Calculations on the monoclinic YPt$_{2}$In (010) surface (space group P2$_{1}$/m) (10.9 Å film) with r2SCAN meta-GGA yield a vacuum work function of 4.16 eV.
Calculations on a two-dimensional structure of monoclinic PdBr$_{3}$ (space group C2/m) (3 layers) with r²SCAN+D3(BJ) yield a vacuum work function of 5.99 eV.
Calculations on a thin film exposing the (001) face of Mg$_{5}$TiIr$_{6}$ (about 13 Å thick ({110} on the underlying cubic axes), with In for the outermost Mg) with HSE12s yield a vacuum work function of 4.21 eV.
Calculations on the monoclinic Bi$_{3}$AsTe$_{3}$ (010) surface (space group P2$_{1}$/m) (6.5 Å film) with r2SCAN meta-GGA yield a vacuum work function of 4.06 eV.